Computed values

## amorphous oxide with a metal composition of In:Ga:Zn = 4:2:3, O atom (neighbours Ga at 1.87 Å (which has 5 O), Zn at 1.97 Å (4 O), In at 2.11 Å (6 O); 3.07 Å from the defect) at an O vacancy (charge 0; the missing O was bonded to 1 In, 1 Ga and 1 Zn; nearest metals In at 1.4 Å, Zn at 1.9 Å, Zn at 2.7 Å, Ga at 3.1 Å and In at 3.4 Å), 1 eV smearing, energy calibration from the experimental ZnO peak position
r2SCAN with half a core hole results
remark: such values missed their lab check; a learned potential made the glass
O K-edge absorption threshold (taken at a cross-section of 0.25 Mb): 531.55 eV
E_centroid (O K-edge XAS, 528–548 eV): 539.15 eV
energy position of peak 1 of 3 in the O K-edge X-ray absorption near-edge structure: 533.6 eV
energy of the 2nd of 3 maxima in the oxygen K-edge X-ray absorption spectrum: 541.1 eV
photon energy at the 3rd of 3 O K-edge absorption maxima: 542.8 eV

## diamond cubic Si, C at an interstitial site adjacent to B on a lattice site, net spin moment: 0 μB for charge +1, 1 μB for charge 0
DD-r2SCAN results
generalized coordinate change ΔQ, charge states +1/0: 5.87 amu^½ Å
largest atom displacement on changing charge state, +1/0: 0.71 Å

## Ti2N (space group P42/mnm), P bound to the N vacancy, phosphorus with 6 Ti in its first coordination shell
r2SCAN results
nearest P–Ti separation: 2.25 Å
off-center displacement of P from the vacancy at the nearest ideal N site: 0.00 Å

## wurtzite BeO (space group P63mc), As replacing O, net charge -1 e
HSE06 (partly with r2SCAN force constants) + T-matrix results
remark: not checked against measurements; the defect's scattering is probably a little low; a charged defect's resonance can depend on the cell's size; the change in the bonds probably reaches beyond the atoms calculated
first (lowest) phonon-scattering resonance frequency, from phase shifts, whether sharp or broad: 5.4 THz

## bare Co(0001), reaction TiCl2* → TiCl* + Cl* (further dissociation; following TiCl4 → TiCl3* + Cl* and then TiCl3* → TiCl2* + Cl*; the grafted Ti is bonded to four Co of the surface), 0.84 nm² cell
transition-state theory on rev-vdW-DF2//r2SCAN+rVV10 results
remark: not checked against measurements
log k (base 10, s⁻¹), 100 °C: 4.1
log k (base 10, s⁻¹), 200 °C: 5.9
log k (base 10, s⁻¹), 300 °C: 7.1
log k (base 10, s⁻¹), 400 °C: 7.9

## vitreous Si4O5N2, reaction Si-N + HCl → Si-Cl + H-N of one molecule with one Si-N bond, single site selected for a low product, r(Si–N) = 1.84 Å, 3 O + 1 N on the attacked Si, 3 Si on the leaving N, angles to the bond 110°/142°
transition-state theory on r2SCAN+rVV10 results
remark: not checked against measurements; a learned potential made the glass; may be several orders of magnitude too high; no tunnelling or back reaction
log10(k/s⁻¹) at 25 °C, with the molecule already next to the bond: 11.9
log₁₀ of the pseudo-first-order rate constant per bond in s⁻¹, in equilibrium with gas at 1 bar and 25 °C: -24.0

## SiMe3Cl adsorbed on bare WC(0001), ending in W, molecular adsorbate, areal density 1.14 nm⁻²
r2SCAN+rVV10 results
remark: at best metastable, as a reacted form is lower in r2SCAN+rVV10
total Bader charge summed over the adsorbate atoms, net of nuclear charge: -0.06 e
ΔΦ: -1.37 eV

## α-cristobalite SiO2(101) with a single-silanol density of 4.9 nm⁻², reaction O-SiH3* + glycol → O-SiH2(OCH2CH2OH)* + H2 (co-reactant's ligand exchange; following O-H* + SiH3(NiPr2) → O-SiH3* + HNiPr2; the grafted Si is bonded to one O of the surface), lateral cell size 1.63 nm²
transition-state theory on HSE06-D3(BJ)//r2SCAN+rVV10 with a CCSD(T) cluster correction results
remark: r2SCAN+rVV10 missed its lab check on barriers; a higher saddle may lie on the way
log10(k/s⁻¹) from the adsorbed state at 300 °C: -1.8
log10(k/s⁻¹) from the adsorbed state at 400 °C: 0.2

## a bilayer of PtSSe (Se-Pt-S from the bottom) on PtSSe (S-Pt-Se from the bottom) in AbC CaB stacking, sites lettered from the bottom, anions in capitals
LDA results
remark: not checked against measurements
ΔE relative to AbC AbC stacking: 108.83 meV per unit cell
interlayer distance between facing atomic planes: 3.685 Å

## aqueous conversion of [HfF4(H2O)4] (dodecahedral, singlet) to [HfF4(H2O)3] (capped trigonal prismatic, singlet), H₂O(l) used to balance the equation
PBE0-D3(BJ)/SMD//B3LYP-D4 with no outer waters results
remark: not checked against measurements
standard ΔG at 25 °C: -18.6 kJ mol⁻¹

## SiF2I(ads) → SiFI(ads) + F(ads) on Ti5Si3(0001) with mixed Si/Ti termination
r2SCAN+rVV10//rev-vdW-DF2 results
remark: not checked against measurements; run without spin, with rev-vdW-DF2's change with spin added; the program warned about an electronic state
surface reaction energy ΔE, each adsorbate in its own cell: -1.08 eV

## SiH3SiH2 adsorbed on Si-terminated CoSi2(111) precovered with 0.7 iPr-dad per nm², 1.49 nm² cell, iPr-dad: 1,4-diisopropyl-1,4-diazabutadiene
r2SCAN+rVV10//rev-vdW-DF2 results
remark: the same calculation in rev-vdW-DF2 missed its lab check on clean surfaces; a bond is so stretched that an adsorbate may be little more than its pieces; the clean surface was searched harder than the layer; the clean surface's cell may differ in width
ΔE_ads relative to the clean surface (positive = weaker adsorption): 0.52 eV

## amorphous phase of InGaZnO4 (270 K/ps quench), Zn atom (neighbours O at 1.80, 1.92 and 2.01 Å; nearest metal Ga at 3.08 Å; 2.19 Å from the defect) at an O vacancy with one H 3.7 Å away (charge 0; as H on metal; the missing O was bonded to 2 In and 1 Ga; the metals nearest to the vacant site are In at 2.0 Å, Zn at 2.2 Å, Zn at 2.6 Å, Zn at 2.7 Å and Ga at 2.9 Å)
LAK on r2SCAN geometries results
remark: a learned potential made the glass; it may ionize in a larger cell
Ns↑ − Ns↓ in the atom's PAW sphere: -0.002 electrons
p-electron spin moment of the atom within its PAW sphere: 0.003 electrons
spin-up minus spin-down d occupation in the atom's PAW sphere: 0.009 electrons

## clean Mo(110), band of the rock of CH3 bonded to C (mixed with the symmetric N-C stretch of CH bonded to two C and N; the 5th highest in wavenumber of 8 such; one mode per cell) at the reacting site after the step SiH3(NiPr2) → SiH3* + NiPr2*, A_cell = 1.1 nm²
PBEsol results
remark: such values missed their lab check in r2SCAN+rVV10; the product may have lower forms
harmonic frequency: 634 cm-1

## Ni2Al3 (space group P-3m1), Ta migration by the vacancy mechanism, on Ni's site, paired with a vacancy of Ni
RPBE on r2SCAN geometries results
remark: not checked against measurements; may not be converged with the cell's size
solute–vacancy binding energy (positive = attractive): 1.28 eV

## amorphous oxide of In and Zn in the atomic ratio 1:3, O atom (bonded to 4 Zn; 2.77 Å from the defect) at an O vacancy holding one H (charge -1; as H on metal; the missing O was bonded to 1 In and 3 Zn; nearest metals Zn at 1.3 Å, In at 2.0 Å, Zn at 2.1 Å, Zn at 2.3 Å and Zn at 3.1 Å)
HSE06 on r2SCAN geometries results
remark: such values missed their lab check; a learned potential made the glass; it may ionize in a larger cell; metals trap two of the electrons, and in HSE06 such forms are almost never as stable as charge +1
¹⁷O C_Q: -2.25 MHz

## tetragonal W2N of β-Mo2N type, bare (001) surface, ordered monolayer of the carboxylic acid C5H10O2 (R-COOH → RCOO* + ½ H2, R = butyl), 5.46 × 10¹⁴ molecules/cm², 1 per cell
BEEF-vdW on rev-vdW-DF2 geometries results
remark: this kind of calculation missed its lab check; such changes were mostly too negative
work function difference (coated minus uncoated): -1.43 eV

## anatase (TiO2), N replacing O, net spin moment: 1 μB for charge 0, 0 μB for charge -1
HSE06 results
remark: one charge is never the lowest (negative U); such barriers missed their lab check, and real ones can be far lower
classical thermal barrier for electron capture from the 1D configuration-coordinate model, starting charge state 0: 0.14 eV
Eb (Marcus), electron capture, q = 0: 0.14 eV

## the reaction HCOOH* → HCOO* + H* on Ru(0001) precovered with 2.9 PF3 per nm², 1.02 nm² cell
harmonic transition-state theory on optB88-vdW//rev-vdW-DF2 results
remark: the same calculation in rev-vdW-DF2 missed its lab check on clean surfaces' barriers
log10(kf/s⁻¹) at 200 °C: 10.9
log10(kf/s⁻¹) at 300 °C: 11.3
log10(kf/s⁻¹) at 400 °C: 11.6
log10 of the backward rate constant in site⁻¹ s⁻¹ at 300 °C and unit coverages: 2.6

## Re_2 on clean β-Mo2N(001), lowest-energy isomer identified, without surface reaction
PBEsol results
remark: the same calculation in r2SCAN+rVV10 missed its lab check; rests on an intact structure that is metastable against reacting with the surface
binding energy per atom relative to isolated adatoms (positive = bound): 0.27 eV
single-atom removal energy, referenced to an isolated adatom on the surface: 0.55 eV
energy per atom relative to the bulk metal: 2.48 eV
cluster binding energy per atom with respect to atoms in vacuum (> 0 if bound): 6.30 eV

## COD overlayer on Rh(100), 1.82 nm² cell, cod: 1,5-cyclooctadiene
r2SCAN+rVV10//rev-vdW-DF2 results
remark: not checked against measurements; a forced packing, past saturation
average chemisorption or physisorption energy per adsorbate at 4.4 per nm², negative if bound: -0.69 eV
average chemisorption or physisorption energy per adsorbate at 5.0 per nm², negative if bound: 0.48 eV

## orthorhombic Hf0.5Zr0.5O2(100) on amorphous SiO2, O atom (bonded to 2 Si at 1.56 to 1.71 Å with an angle of 134°; 1.8 Å from the defect's centre; 5.9 Å into the amorphous SiO2 from the other interface) at an O vacancy (charge +2; 5.8 Å into the amorphous SiO2 from the interface) in a stack
r2SCAN ΔSCF on HSE06 geometries results
remark: atoms' shifts narrowly missed their lab check; one small model of the interface; the alloy is an ordered stand-in; includes this model's interface dipole
O 1s core-level binding-energy shift relative to the mean line inside the defect-free orthorhombic Hf0.5Zr0.5O2: 4.61 eV

## P on Si's site with added H near the interface of SiO2 on the polar faces of 4H-SiC, 3.2 Å into the 4H-SiC from interface 1, the Si face, (0001), of 4H-SiC against SiO2
HSE06 results
remark: one site in one model; not checked against measurements
H binding energy at fixed charge state q = +1 (free-atom reference, positive = bound): 0.01 eV
H binding energy at fixed charge state q = 0 (free-atom reference, positive = bound): 2.09 eV
BE w.r.t. free H atom (positive = bound, midgap EF in 4H-SiC): 0.26 eV
energy cost of removing the bound H as a free atom with EF at the conduction band edge of 4H-SiC: 1.83 eV

## Al3Zr (space group I4/mmm), D0_23 structure
PBEsol on rescaled r2SCAN geometries results
remark: not checked against measurements
bulk ballistic conductance per unit area along [1-10] at 300 K: 0.435 ×10¹⁵ S/m²